When tetragonal ZrO$_2$ (001) contacted by C15 YRh$_2$ (100) is calculated with r2SCAN+rVV10 with HSE06 band edges (remark: this method failed a lab check: a barrier's change between two metals on one substrate), the n-type barrier height is 1.25 eV and the p-type barrier height is 4.45 eV. We ran r2SCAN with HSE06 band edges on NiSi$_2$ on a ZnTe (001) substrate (remark: this method failed a lab check: a barrier's change between two contacts on one III–V crystal; this method failed a lab check: a barrier's change between two nitrides or other such compounds on Si or Ge) and found that its n-type barrier height is 1.73 eV and its p-type barrier height is 0.23 eV. We ran r2SCAN+rVV10 with HSE06 band edges on the MgF$_2$ (100)–Mo (110) interface and found that its n-type barrier height is 2.68 eV. We ran r2SCAN with HSE06 band edges on Al on a F-terminated diamond (110) substrate (remark: this method failed its lab check) and found that its n-type barrier height is 0.75 eV and its p-type barrier height is 4.54 eV. We ran r2SCAN with hybrid band edges on the a-Tb$_{0.7}$Ba$_{0.3}$O$_{0.98}$N$_{0.25}$/4H-SiC insulator-semiconductor interface (remark: a learned potential made the glass; this method failed a lab check: barrier for electrons; 4f levels left out) and found that its conduction band offset (CBO, barrier for electrons) is -0.123 eV. When ScNiGa$_2$ on a diamond (110) substrate is calculated with r2SCAN with HSE06 band edges (remark: this method failed its lab check), the n-type barrier height is 4.09 eV and the p-type barrier height is 1.20 eV. We ran r2SCAN+rVV10 with HSE06 band edges on trigonal BaZnO$_2$ (10$\bar{1}$0) contacted by tetragonal NbAs (101) (remark: this method failed a lab check: a barrier's change between two metals on one substrate) and found that its n-type barrier height is 0.65 eV and its p-type barrier height is 3.33 eV. When Y$_3$Si$_5$ on a Si (110) substrate, with Mg segregation is calculated with r2SCAN with HSE06 band edges (remark: this method failed its lab check), the n-type barrier height is 0.45 eV and the p-type barrier height is 0.67 eV. We ran r2SCAN with HSE06 band edges on TaN on a SiGe (001) substrate (remark: this method failed its lab check) and found that its n-type barrier height is 0.98 eV and its p-type barrier height is 0.06 eV. When the a-SrTiO$_3$/4H-SiC insulator-semiconductor interface is calculated with r2SCAN with hybrid band edges (remark: a learned potential made the glass; this method failed a lab check: barrier for electrons), the conduction band offset (CBO, barrier for electrons) is 0.018 eV. When rhombohedral SmSI (0001) contacted by cubic PtSn$_2$ (111) is calculated with r2SCAN+rVV10 with HSE06 band edges (remark: this method failed a lab check: a barrier's change between two metals on one substrate; 4f levels left out), the n-type barrier height is 0.70 eV and the p-type barrier height is 2.48 eV. When Zn on SiGe(001) is calculated with r2SCAN with HSE06 band edges, the n-type barrier height is 0.72 eV and the p-type barrier height is 0.31 eV.